{"compound": "LiNi2F5", "space_group": "I41/amd", "system": "element: Ni", "method": "r²SCAN+U+V", "average Hubbard interaction ⟨U⟩ by the linear-response (LR) method at the r2SCAN level [eV]": 5.57, "mean linear-response V (metal–ligand, r2SCAN) [eV]": 0.74}
{"compound": "K₄Mn₃F₁₁", "space_group": "P4mm, No. 99", "method": "r²SCAN+U", "ρ_calc [g/cm³]": 3.06, "energy relative to competing phases [meV per atom]": 45}
{"compound": "NdSmO₃", "space_group": "Ibca, No. 73", "method": "HSE06", "remark": "4f levels left out", "theoretical Eg [eV]": 5.1}
{"compound": "NaNbN₂", "space_group": "R3̄m, No. 166", "method": "the RPA on formation and cohesion (on PBE's orbitals)", "formation energy from exact exchange plus RPA correlation (EXX+RPA) [eV atom⁻¹]": -0.82, "E_coh (RPA) [eV atom⁻¹]": 5.18}